Calculated properties

| crystal | system | theory | remark | log10 of the uptake selectivity for W(110) over AlN (ratio of rates) at 150 °C | log10 of the uptake selectivity for W(110) over AlN (ratio of rates) at 250 °C | log10 of the uptake selectivity for W(110) over AlN (ratio of rates) at 350 °C |
|---|---|---|---|---|---|---|
| W(110) (bare) vs. AlN(0001) (top Al atoms: 75% NH₂, 25% NH₃) | initial uptake of tetrakis(dimethylamido)hafnium after the inhibitor acetylacetone (enol) (100 Pa; a full layer wherever it stays), P_prec = 10 Pa | transition-state theory on rev-vdW-DF2//r2SCAN+rVV10 (no better than guessing on published processes) | this method missed its lab check on sticking probabilities; first steps on ideal surfaces, not a film's selectivity; this approach missed its lab check on selectivity; uptake on W(110) may be too high | -12.3 | -10.4 | -9.1 |